Task: estimate the r²SCAN result for O6 Sn1 Sr2 Ti1 (P4/mmm).
Answer: theoretical smallest direct gap 2.726 eV

Task: estimate the HSE result for CuGaPCl (R3m).
Answer: theoretical smallest direct gap 2.551 eV

Task: estimate the PBEsol+U result for B4 MgO.
Answer: theoretical smallest direct gap 3.366 eV
Measurements on MgO (magnesia, Fm-3m) find a band gap of 7.8 eV.

Q: What does B3LYP give for As6 Ga1 In5 (P3m1) (remark: doubtful: the run may have ended in a false, metastable or unconverged electronic or spin state)?
A: The theoretical smallest direct gap is 0.441 eV.